Calculations on gaseous WO2H(OiPr)⁻ (doublet, anion of: hydrido(isopropoxo)dioxotungsten) with ωB97X-D3(BJ) yield a Hirshfeld spin population on the lone H on the central W of 0.04 and a Hirshfeld spin population on the isopropoxo ligand of 0.11.